monoclinic Cu$_2$C$_5$NH$_4$SCl (space group Pc, monoclinic)
functional: DFT (r2SCAN)
splitting of the top two valence bands: 0.00 eV

rhombohedral niobium oxide Nb$_2$O$_3$ (space group R$\bar{3}$, rhombohedral)
functional: DFT (r2SCAN)
splitting of the top two valence bands: 1.22 eV

orthorhombic GeNaO$_4$Y (space group Pnma, orthorhombic)
functional: DFT (r2SCAN)
splitting of the top two valence bands: 0.00 eV

triclinic C$_{14}$H$_{13}$N$_5$O$_2$S (space group P$\bar{1}$, triclinic)
functional: r2SCAN+rVV10
splitting of the top two valence bands: 0.01 eV